hydroxylated m-ZrO$_2$($\bar{1}$11) at a bridging OH coverage of 4.5 nm⁻², surface Zr atom (bonded to 6 O, and to O of the adsorbate; 1.2 Å below the adsorbate-free surface's top heavy atom) beside reacted EtCOOH (split into C3H5O2 (on Zr) and H (on O)), coverage 0.75 per nm² / r2SCAN ΔSCF on r2SCAN+rVV10 geometries (remark: its lab check passed, but had no case like this; its calibration, in a metal, may not carry over; other products may be lower; less sure for a transition metal in a compound) / E$_B$(Zr 3d5/2) (adsorbate-free surface E$_{vac}$ = 0, calibrated to one experimental line): 186.42 eV